DFT results

At the r²SCAN level, an unsupported (111) film with a thickness of 0.71 nm, made of Au (gold) (space group No. 225) (slab of 3 atomic layers, ordered Cl adlayer (6.8 atoms/nm²) on the top surface) (remark: this method missed its lab check on elements' work functions) shows a work function (mean of the top and bottom faces) of 5.77 eV.
At the r²SCAN level, a Zn atom (bonded to 4 O; 3.57 Å from the defect) at interstitial H (charge +1; as a hydroxyl; nearest metals Ga at 2.4 Å, Zn at 2.4 Å, Ga at 2.6 Å, Ga at 3.1 Å and Ga at 3.3 Å) in Ga-Zn-O in the amorphous phase (Ga:Zn at. ratio 2:1) (remark: not checked against measurements; a learned potential made the glass; without the cell's charged background, about 0.2 eV higher per unit of positive charge; with the core hole its sign may differ) shows an initial-state Zn 1s binding-energy shift (relative to its element's mean in the defect-free film) of -0.01 eV and an initial-state Zn 1s binding-energy shift (relative to the same atom without the defect) of 0.20 eV.